Computed values

A (100) film of YPd2Si2 (about 8 Å thick, with Au for the outermost Pd) was studied in DFT-r2SCAN (remark: doubtful), where its DOS within ~0.2 eV of EF equals 0.451 states/eV per atom.
A (0001) film of CrAl3 (about 9 Å thick, with Ga for the outermost Al) was studied in DFT-r2SCAN, where its DOS within ~0.2 eV of EF equals 0.474 states/eV per atom, its spin polarization around the Fermi energy equals -19.05 % and its maximum site-projected spin moment equals 3.342 Bohr magnetons.